DFT results

transition-state theory on HSE06-D3(BJ)//r2SCAN+rVV10 gives the reaction nPrCOOH → C4H7O2* + H* (nPrCOOH = butanoic acid) on amorphous Al2O3 with 7.2 OH per nm² (1.11 nm² cell, gas at 10 Pa) (remark: r2SCAN+rVV10 missed its lab check on sticking probabilities; one patch of a glass that a learned potential made; the slab has a lower form) a log10 of the rate constant of the reaction from the adsorbed state in s⁻¹ (250 °C) of 13.0. HSE06 on r2SCAN geometries predicts that a Ga atom (bonded to 4 O; 2.99 Å from the defect) at an O vacancy holding one H (charge -1; as H on metal; the missing O was bonded to 2 Ga and 1 Zn; nearest metals Ga at 1.6 Å, Zn at 1.7 Å, Ga at 2.1 Å, Ga at 3.1 Å and Zn at 3.5 Å) in amorphous InGaZnO4 (cooled at 3 K/ps) (remark: such values missed their lab check; a learned potential made the glass; it may ionize in a larger cell; metals trap two of the electrons, and in HSE06 such forms are almost never as stable as charge +1) has a quadrupole coupling C_Q of ⁷¹Ga of -15.1 MHz. PBE0-D3(BJ)//ωB97X-D3(BJ) predicts that gaseous NiCl2(NMe3)⁺ (quartet, in loosely held pieces, cation of: dichloro(trimethylamine)nickel) (remark: the doublet is spin-contaminated, so the true gap may differ much) has an electronic energy of the doublet relative to the quartet of 0.59 eV. CCSD(T)//PBE0-D3(BJ) predicts that the gas-phase reaction Mo2Cl10 → 2 MoCl5 (remark: not checked against measurements; a ground state's spin is unsure) has a dissociation enthalpy at 298 K of 63.7 kJ/mol. PBEsol on HSE06 geometries predicts that Sn on Si's site next to interstitial Si in diamond cubic Si (Fd-3m) (charge +1, spin 1/2, about Cs symmetry, nucleus: Si with 6 Si at 2.43 to 2.77 Å and 1 Sn at 2.68 Å, part of the defect and with the most spin) (remark: this charge is never the stable one; the isotropic part lacks core polarization) has an isotropic ²⁹Si hyperfine coupling a of -48.2 MHz and an axial ²⁹Si hyperfine coupling b (A∥ = a + 2b) of -18.4 MHz. DD-RSH-CAM gives Mo on Hf's site in monoclinic HfO2 (P21/c) (remark: a charge may not be stable; a further charge may be stable) a lowest stable charge of -4 e. optB88-vdW//r2SCAN+rVV10 gives the reaction [C4H9S]* + ZrCl4 → Cl* + [C4H9S]ZrCl3 at a full inhibitor layer of butanethiol (bound by BuSH → C4H9S* + ½ H2; 5.6 per nm²) on TiN(100) (clean surface) (1.78 nm² surface unit cell) (remark: not checked against measurements; from a constrained structure, not a true saddle; the reference layer relaxed to a lower form; the top may be a constrained point on the way into the layer) a transition-state energy (relative to the separated reactants) of 2.37 eV and an activation barrier (from the adsorbed state) of 2.82 eV. RPBE//r2SCAN+rVV10 predicts that the reaction Zr* + 4 F* + 4 Sn(acac)2(g) → Zr vacancy + Zr(acac)4(g) + 4 SnF(acac)(g) at a top Zr atom (originally bonded to 6 F) on ZrF4 (β polymorph), (-111) surface (surface unit cell of 1.80 nm²) (remark: r2SCAN+rVV10 missed its lab check on which materials etch) has an overall reaction energy per atom removed of 0.23 eV. PBEsol (partly with r2SCAN force constants) + T-matrix and Boltzmann transport predicts that F on P's site in zinc-blende BP (F-43m) (neutral, F relaxed off the site) (remark: the same calculation in r2SCAN missed its lab check; from a small supercell, whose images affect the defect strongly) has a threshold defect concentration (lowering the lattice thermal conductivity at 300 K by 10%) of 1.4e+18 cm⁻³ and a threshold defect concentration (lowering the lattice thermal conductivity at 300 K by 50%) of 2.4e+19 cm⁻³. LAK on r2SCAN geometries predicts that an O atom (bonded to 1 In and 3 Zn; 2.69 Å from the defect) at interstitial H (charge -1; as H on metal; nearest metals In at 1.7 Å, Zn at 2.4 Å, Zn at 2.4 Å, Zn at 2.5 Å and In at 2.8 Å) in amorphous oxide with a metal composition of In:Ga:Zn = 3:1:2 (remark: such values missed their lab check; a learned potential made the glass; usually not the lowest form at this charge) has a quadrupole coupling C_Q of ¹⁷O of 3.94 MHz. r2SCAN + T-matrix and Boltzmann transport gives S on C's site in 4H-SiC (P63mc) (4H polytype, hexagonal (h) C site, neutral, 1e20 defects/cm³) (remark: this method missed its lab check) a mean phonon-defect scattering rate (2 THz) of 0.15 ns⁻¹, a mean phonon-defect scattering rate (3 THz) of 0.85 ns⁻¹, a mean phonon-defect scattering rate (4 THz) of 3.2 ns⁻¹, a mean phonon-defect scattering rate (6 THz) of 36 ns⁻¹, a mean phonon-defect scattering rate (8 THz) of 170 ns⁻¹ and a mean phonon-defect scattering rate (12 THz) of 95 ns⁻¹. r2SCAN+rVV10 gives titanium-doped ZrO2 in the polar Pca2_1 phase, Ti on 6.25% of cation sites (Zr30Ti2O64 SQS (one configuration), (001) film strained biaxially by +1%, collective polarization reversal with role reversal of polar and spacer layers) (remark: not checked against measurements; the path passes a structure below both polar states) a switching barrier of 18.9 meV per formula unit. ωB97M(2)//PBE0-D3(BJ) predicts that the gas-phase reaction LiI → Li + I (remark: not checked against measurements) has a bond dissociation enthalpy at 298 K of 337.5 kJ/mol. RPBE//r2SCAN+rVV10 predicts that the removal of one surface atom as Pt(g) on initially bare Pt(110), after adsorbing 18.4 Cl per nm² (0.87 nm² cell) (remark: not checked against measurements; a rebuilt layer, which a real surface needn't reach; an upper bound) has a removal energy (at the easiest site found, with any ligands taken from the surface) of 4.77 eV. scalar-relativistic r2SCAN gives a single gas-phase pair of neutral P and Zr atoms (μ < 0 if Zr is δ−, lowest-energy electronic solution found) a dipole moment (0.2 Å apart) of -0.71 D, a dipole moment (0.25 Å apart) of -1.50 D, a dipole moment (0.3 Å apart) of -2.50 D, a dipole moment (0.35 Å apart) of -3.10 D, a dipole moment (0.4 Å apart) of -3.45 D and a dipole moment (0.45 Å apart) of 2.17 D. hybrid DFT (HSE06) predicts that the (H_i–H_i) defect complex in C-type O3Sc2 (lowest-energy structure taken separately for each charge) (remark: not checked against measurements) has a change in formation energy at a hydrostatic volume change of -1.5% (charge 0) of 73 meV, a change in formation energy at a hydrostatic volume change of +1.5% (charge 0) of -72 meV, a change in formation energy at -2% biaxial strain in the (001) plane in the most favourable orientation (charge 0) of 96 meV, a change in formation energy at +2% biaxial strain in the (001) plane in the most favourable orientation (charge 0) of -118 meV, a change in formation energy at -1% strain under uniaxial stress along [110] in the most favourable orientation (charge 0) of -3 meV and a change in formation energy at +1% strain under uniaxial stress along [110] in the most favourable orientation (charge 0) of -32 meV. optB88-vdW//rev-vdW-DF2 predicts that the elementary step CCN* → CN* + C* on NiSi(111) with mixed Ni/Si termination (remark: the same calculation in rev-vdW-DF2 missed its lab check) has an activation barrier from the adsorbed reactant of 1.99 eV. hybrid DFT (HSE06) predicts that model 2 of the a-SiO2/a-InGaZnO4 interface with a nearby O vacancy and added N (in the amorphous InGaZnO4, 1.2 Å away from interface 1) (remark: one site in one model) has a net spin moment (charge state +2) of 1 μB, a length of the N atom's shortest bond, to O (charge state +2) of 1.332 Å, an intrinsic atomic orbital (IAO) charge of the N atom (charge state +2) of -0.59 e and a largest Hirshfeld spin of one atom, on N (charge state +2) of 0.49 μB. RPBE//rev-vdW-DF2 predicts that the elementary step CCCCC* → CCCC* + C* on RhAl(110) with mixed Al/Rh termination (remark: not checked against measurements) has a reaction energy (each species adsorbed separately) of 1.18 eV. transition-state theory on optB88-vdW//r2SCAN+rVV10 gives the reaction O-[C2H6ClSi]* + Ru(EtCp)2 → O-Ru(EtCp)* + [C2H6ClSi]EtCp (Ru(EtCp)2 = bis(ethylcyclopentadienyl)ruthenium) at a full inhibitor layer of dichlorodimethylsilane (bound by SiMe2Cl2 + H* → SiC2H6Cl* + HCl; 2.8 per nm²) on a-SiO2 slab with 4.1 surface OH per nm² (in-plane cell area 1.45 nm², pressure of the gas 10 Pa) (remark: not checked against measurements; from a constrained structure, not a true saddle; one patch of a glass that a learned potential made; the final products' energy is unknown; the slab has a lower form; with estimated vibrations) a log10 of the net rate per site in s⁻¹, ignoring competing reactions (150 °C) of -51.3, a log10 of the net rate per site in s⁻¹, ignoring competing reactions (250 °C) of -42.1 and a log10 of the net rate per site in s⁻¹, ignoring competing reactions (350 °C) of -35.9. DFT (r2SCAN) predicts that the Ge_Ta defect in ferroelectric LiO3Ta has a distance from the Ge atom to its nearest neighbour, O (charge +3) of 1.74 Å, a displacement of the Ge atom from the lattice site (charge +3) of 0.65 Å, a distance from the Ge atom to its nearest neighbour, O (charge -1) of 1.87 Å, a displacement of the Ge atom from the lattice site (charge -1) of 0.02 Å, a distance from the Ge atom to its nearest neighbour, O (charge -3) of 2.08 Å and a displacement of the Ge atom from the lattice site (charge -3) of 0.08 Å. RPBE predicts that oxygen vacancy near the Si4O5N2/Si(001) interface (0.3 Å into the amorphous Si4O5N2 from interface 1, total charge 0, reaction: Si-Si + H2 → Si-H + H-Si) (remark: one path at one site in one model; not checked against measurements) has an energy of the initial state relative to the neutral site alone and H2 in the gas of 0.86 eV, an energy of the transition state relative to the neutral site alone and H2 in the gas of 2.34 eV and an energy of the final state relative to the neutral site alone and H2 in the gas of 0.27 eV. hybrid DFT (HSE06) predicts that wurtzite ZnO with uncompensated vacancies on 6.25% of the O sites (stress-free, Zn48O45 cell) (remark: not checked against measurements) has a static permittivity perpendicular to c (at fixed strain) of 9.32 and a static permittivity along c (at fixed strain) of 10.21. r2SCAN ΔSCF on r2SCAN+rVV10 geometries predicts that an F atom (bonded to Si) of intact adsorbed SiF4 on bare (110)-oriented molybdenum surface (surface coverage 0.89 nm⁻²) (remark: its lab check passed, but had no case like this; at best metastable, as a reacted form is lower) has a core-level F 1s binding energy (from the Fermi level, calibrated to one measured line) of 685.93 eV. PBE0-D3(BJ)/SMD//B3LYP-D4 with no outer waters gives the aqueous conversion of [B(O2)(OH)3]²⁻ (tetrahedral, singlet, ligand bound by 1 O) to [BO2(HO2)]²⁻ (trigonal planar, singlet, ligand bound by 1 O, protonated at O) (balanced by liquid water; ligand, in any protonation state: peroxide) (remark: not checked against measurements) a standard Gibbs energy change at 25 °C of 1.3 kJ/mol. DFT-PBEsol gives B3-type Al0.75Sc0.25N with Lu at 8.33% cation-site occupancy (σ = 0, single SQS configuration, Al32Sc12Lu4N48) (remark: not checked against measurements) an energy relative to the wurtzite phase of 111.2 meV per formula unit. rev-vdW-DF2//r2SCAN+rVV10 gives the reaction [C4H10O3P]H* + MoOCl4 → [C4H10O3P]MoOCl3* + HCl at a full inhibitor layer of butylphosphonic acid (bound by BuPO3H2 → PC4H10O3* + ½ H2; 5.4 per nm²) on bare W(110) (1.48 nm² cell) (remark: not checked against measurements; from a constrained structure, not a true saddle; its electronic state is in doubt; the adsorbed precursor is ionized, so this holds only at about one per cell) an activation barrier (from the adsorbed state) of 3.35 eV. PBEsol ΔSCF on r2SCAN+rVV10 geometries predicts that a surface Ti atom (bonded to H and 8 Si, and to C of the adsorbate; level with the adsorbate-free surface's top heavy atom; one of 2 alike) beside intact adsorbed GaEt3 on pristine (001) facet of C54-type TiSi2 (surface coverage 0.64 nm⁻²) (remark: its lab check passed, but had no case like this; the thin slab distorts; the surface is metastable, as it has a lower form; at best metastable, as a reacted form is lower) has a core-level Ti 2p3/2 binding-energy shift (relative to the substrate's own line) of 0.45 eV. r2SCAN+rVV10 gives a single Ru adatom on a 1-ML pseudomorphic Ni overlayer on Cu(111) (remark: this method missed its lab check on metal adatoms; the added element's arrangement is assumed) an adsorption energy from the free atom (negative if bound) of -4.789 eV. B2GP-PLYP-D3(BJ)//ωB97X-D3(BJ) predicts that the gas-phase dissociative electron attachment e⁻ + FeCl2(CO)4 → FeCl2(CO)3⁻ + CO (remark: not checked against measurements; spin-contaminated) has a thermochemical threshold energy at 0 K of -1.94 eV. scalar-relativistic r2SCAN gives an isolated pair of neutral F and Ar atoms (lowest electronic state found, relative to the separate atoms) (remark: not checked against measurements) an interaction energy (0.8 Å apart) of 82.26 eV, an interaction energy (0.9 Å apart) of 48.80 eV, an interaction energy (1 Å apart) of 30.04 eV, an interaction energy (1.1 Å apart) of 19.28 eV, an interaction energy (1.2 Å apart) of 12.85 eV and an interaction energy (1.3 Å apart) of 8.726 eV. DFT (r2SCAN) predicts that the (110) tetragonal Al3Ta surface (#139) (D022 structure, 16.3 Å slab, relaxed in the 1×1 cell, cut between atomic planes 1.36 Å apart, with Al outermost on one side and Ta and Al on the other, on the side cut with Ta and Al outermost, for the outermost Al atom) has an outward displacement from the bulk site of 1.38 Å, a lateral displacement from the bulk site of 2.52 Å, a Bader charge of 0.20 e and a shortest Al-Al distance of 2.645 Å.